Crystal, Space group, Method, Remark, Result
Cd1 In3 Zr2, Cmmm, DFT (r2SCAN), -, net magnetization 0.00 Bohr magnetons per atom
Hf5 Sb4, I4/m, DFT (r2SCAN), -, K_0 56 GPa
"trigonal Nd₂O₂S(0001) on top of cubic GaAs(111)A, lattice match 2", -, r2SCAN+rVV10 with HSE06 band edges, 4f levels left out, valence band offset ΔE_v (positive if lower in GaAs) -2.21 eV; conduction band offset ΔE_c (positive if lower in GaAs) 0.377 eV
P42/mnm GeO2(110) on P-4m2 AlGaAs2(100) [zincblende (110)], -, r2SCAN+rVV10, -, work of interfacial separation 1.02 J m-2; shortest nearest-neighbour distance across the interface 1.80 Å; interfacial dipole shift 1.71 eV
monoclinic HfS₃(001) grown on hexagonal ZnO(112̄0), -, r2SCAN+rVV10, -, work of interfacial separation 0.365 J m-2; shortest nearest-neighbour distance across the interface 2.80 Å; interfacial dipole shift -0.840 eV
hexagonal FeSn(101̄0)/rhombohedral SrCN₂(112̄0) contact, -, r2SCAN+rVV10 with HSE06 band edges, this method failed a lab check: a barrier's change between two metals on one substrate, n-type Schottky barrier 2.07 eV; p-type Schottky barrier 2.34 eV
fcc Cu(110) grown on CaFe2O4-type SrY₂O₄(001), -, r2SCAN+rVV10, this method failed a lab check: work of separation, work of interfacial separation 1.31 J m-2
tetragonal Fe₂B(101) grown on cubic PbS(110), -, r2SCAN+rVV10, -, shortest nearest-neighbour distance across the interface 1.98 Å; interfacial dipole shift 0.275 eV
I-42d ZnGeP2(110) on P63/mmc BN(0001), -, r2SCAN+rVV10 with HSE06 band edges, -, valence band offset ΔE_v (positive if lower in BN) 1.19 eV; conduction band offset ΔE_c (positive if lower in BN) -2.46 eV
"tetragonal Hf₃Te₂(001) grown on tetragonal HfH₂(101), lattice match 2", -, r2SCAN+rVV10, -, work of interfacial separation 0.592 J m-2; shortest nearest-neighbour distance across the interface 2.66 Å; ΔΦ (Hf₃Te₂ relative to HfH₂) 0.304 eV
monoclinic TaS₃(102̄) grown on hexagonal PtSb(101̄0), -, r2SCAN+rVV10, -, work of interfacial separation 0.229 J m-2; shortest nearest-neighbour distance across the interface 2.52 Å; ΔΦ (TaS₃ relative to PtSb) 0.626 eV
tetragonal InBi(001) grown on 3C-Ag(111), -, r2SCAN+rVV10, -, work of interfacial separation 0.970 J m-2; shortest nearest-neighbour distance across the interface 2.89 Å; ΔΦ (InBi relative to Ag) -0.0884 eV
Mg3 Mo1 O6, R3, DD-r2SCANH with spin-orbit coupling, -, "DD-r²SCANH direct–fundamental gap difference E_g,dir − E_g 0.15 eV"
Sn(100) on ZrO2(100) (polar orthorhombic hafnia structure), -, r2SCAN+rVV10 with HSE06 band edges, -, n-type Schottky barrier 1.40 eV
Fm-3m LaN(100) on I-42d CuGaS2(101), -, r2SCAN+rVV10, -, work of interfacial separation 1.03 J m-2; shortest nearest-neighbour distance across the interface 1.90 Å; interfacial dipole shift -1.70 eV
(202̄1)-oriented hexagonal Mn₃Ge surface, -, DFT (r2SCAN), -, E_surf 1.32 J m-2
BiOCl monolayer supported on Al(111), -, r2SCAN+rVV10 with HSE06 band edges, "this method failed a lab check: a barrier's change between two contacts, against spectra", p-type Schottky barrier 3.79 eV
"I4/mmm SnF4(001) on P4/nmm SmSF(001), fit 2", -, r2SCAN+rVV10 with HSE06 band edges, 4f levels left out, valence band offset ΔE_v (positive if lower in SmSF) -3.48 eV; conduction band offset ΔE_c (positive if lower in SmSF) 0.0207 eV
Al2 Pt2 Sr1, I4/mmm, DFT (r2SCAN), -, lattice-mismatch strain for the best symmetry-conserving match to a diamond(001) substrate 14.9 %; MCIA on diamond(001) (strain ≤ 2%) 158 Å²; misfit strain for the best simple symmetry-preserving match to diamond(001) 14.9 %; film strain on (001) diamond in the best-matching simple epitaxial relationship 14.9 %
"cubic InAs(110) on top of cubic BaZrO₃(100), lattice match 3", -, r2SCAN+rVV10 with HSE06 band edges, -, valence band offset ΔE_v (positive if lower in BaZrO₃) 2.07 eV; conduction band offset ΔE_c (positive if lower in BaZrO₃) -2.32 eV
"tetragonal AlGaAs₂(100) [zincblende (110)] grown on cubic BaSnO₃(100), lattice match 3", -, r2SCAN+rVV10, -, work of interfacial separation 1.62 J m-2; shortest nearest-neighbour distance across the interface 1.79 Å; interfacial dipole shift 1.29 eV
hexagonal Ti₂AlC(0001)/rhombohedral RbSmO₂(0001) contact, -, r2SCAN+rVV10 with HSE06 band edges, this method failed a lab check: a barrier's change between two metals on one substrate; 4f levels left out, n-type Schottky barrier 4.20 eV; p-type Schottky barrier 0.685 eV
C1 Ga1 Nb3, Pm3̄m, DFT (r2SCAN), -, calculated density 7.63 g/cm³; E_compound − E_competing phases 376 meV per atom; E_coh per atom 6.16 eV atom⁻¹; DOS at E_F 0.96 per eV per atom
"cubic CaS(100) grown on cubic C(100), lattice match 2", -, r2SCAN+rVV10, -, work of interfacial separation 0.868 J m-2; shortest nearest-neighbour distance across the interface 1.84 Å